Simulation summary

r²SCAN+rVV10 predicts that the reaction In-O-H* + GaMe3 → In-O-GaMe2* + CH4 (next cycle's ligand exchange; following O-H* + InMe3 → O-InMe2* + CH4 and then O-InMe2* + H2O → O-InMe(OH)* + CH4 and then O-InMe(OH)* + H2O → O-In(OH)2* + CH4; the grafted In is bonded to one O and one OH of the surface) on low-cristobalite SiO$_2$(101) carrying 4.9 single (Q³) SiOH groups per 100 Å² (1.63 nm² surface cell) (remark: the starting surface has a lower form) has a d_Ga–O (newly formed bond, final state) of 1.84 Å.